r²SCAN run on FeB2 (Pmmn), (110) surface finished: surface energy = 2.47 J/m^2
r2SCAN+rVV10 run on La12Sn5Se28 (100) surface (P1) finished: surface energy = 0.64 J/m^2
r²SCAN run on lanthanum vanadate (112) surface (I41/a) finished: surface energy = 0.84 J/m^2
r²SCAN run on ZrCoCu (121) surface (Imma) finished: surface energy = 2.02 J/m^2